Simulation summary

1. Bi<sub>2</sub>TiO<sub>5</sub> in Cmc2<sub>1</sub>, #36, neutral O monovacancy, O-rich growth conditions: r2SCAN ΔE<sub>f</sub> 3.70 eV
2. FeAl<sub>31</sub>Bi<sub>16</sub>P<sub>16</sub> in C2, #5: r2SCAN+rVV10 magnetic moment 0.00 μ_B/atom
3. Y<sub>4</sub>C<sub>5</sub> in Pbam, #55, dilute P solute: r2SCAN solution energy of P on the C site -2.52 eV, enthalpy of solution of P substituting for C at the solubility limit 0.89 eV, P_C defect relaxation volume ΔV<sub>rel</sub> 8.7 Å^3
4. Ba3Ga3N5 in C2/c, compare: mixture: PBEsol against the same mixture relaxed again PBEsol energy relative to the mixture of competing phases 10 meV atom⁻¹
5. Ca<sub>2</sub>Pt<sub>2</sub>Sn in C2/c, #15: r2SCAN+rVV10 shear modulus G 36 GPa, Young modulus 94 GPa
6. La<sub>2</sub>Mo<sub>2</sub>O<sub>7</sub> in Pnnm, #58: r2SCAN+U calculated bandgap energy 1.20 eV
7. ThHOCl (0001) in P-3m1, #164: HSE06, as a correction to r2SCAN+rVV10 ionisation potential at the HSE06 level 7.76 eV, EA (HSE06, most stable surface) 3.44 eV
8. GdCo<sub>2</sub>B<sub>2</sub>C in I4/mmm, #139: r2SCAN density 7.85 g/cm^3, energy relative to competing phases 41 meV atom⁻¹, energy of cohesion 5.96 eV per atom, electronic density of states at the Fermi level N(E<sub>F</sub>) 0.37 per eV per atom
9. Y<sub>4</sub>HfN<sub>5</sub> (130) in I4/m, #87: r2SCAN E<sub>surf</sub> 1.23 J/m²
10. CaSiO<sub>3</sub>-walstromite: r2SCAN (on a learned potential's structures, which DFT didn't relax again where its forces were small, with any size correction from that potential's own relaxations) (remark: here with no correction for the supercell's size) hydrogen interstitial migration energy for three-dimensional diffusion 0.863 eV
11. Y<sub>15</sub>MnGe<sub>16</sub>O<sub>56</sub> in Cm, #8: r2SCAN V/N 11.0 Å³ per atom
12. tetragonal PtO (211): PBEsol E<sub>surf</sub> 0.99 J/m²
13. ZrRuSi in P-62m, (11-21) surface: PBEsol E<sub>surf</sub> 2.23 J/m²
14. Co<sub>2</sub>HfAl in Fm-3m, #225, double counting: fixed, kelvin: 600: r2SCAN+DMFT at 600 K with a fixed double counting proportion of states on the magnetic ions at the poorer edge of the DMFT band gap, defined as 0 if the gap is absent or set by a broad band 0.00 %
15. In<sub>2</sub>Te in P-3m1, #164: r2SCAN V/N 35.7 Å³ per atom
16. Bi<sub>3</sub>AsTe<sub>6</sub> in Pm, #6, NM calculation: r2SCAN heat of formation -0.18 eV per atom
17. CoAl2Si2 in C2/m: r2SCAN shear modulus G 65 GPa, Young modulus 168 GPa
18. YMnW2O8 in P2/c: r2SCANh highest magnetic moment on any atom 4.15 μ_B, magnetization 0.33 T, lowest energy among non-FM spin configurations, referenced to FM 6 meV per magnetic atom
19. BiGaO<sub>3</sub> in R3c, #161: r2SCAN optical dielectric constant calculated with r2SCAN 5.54
20. RbZn<sub>11</sub> (210) in I4<sub>1</sub>/amd, #141: RPBE (remark: on the second side of (210), C next to Zn, O to Rb and Zn) RPBE activation energy for CO<sub>2</sub> dissociation from the gas phase 0.844 eV, transition-state energy E<sub>TS</sub> for dissociative adsorption of CO<sub>2</sub> with the RPBE functional 0.84 eV, RPBE dissociative adsorption energy of CO<sub>2</sub> (adjacent fragments) 0.69 eV
21. Ge<sub>2</sub>Te<sub>2</sub>Se in Fdd2, #43: HSE06 calculated smallest direct gap 2.19 eV
22. PaZnGe2 in P4/mmm: r2SCAN heat of formation -0.36 eV per atom
23. CuGeAsSe in R3m, #160: r2SCAN density 5.54 g/cm^3, energy relative to competing phases -4 meV atom⁻¹, energy of cohesion 3.48 eV per atom, electronic density of states at the Fermi level N(E<sub>F</sub>) 0.12 per eV per atom
24. Sr2HfO4 in P42/ncm: r2SCAN optical dielectric constant calculated with r2SCAN 3.76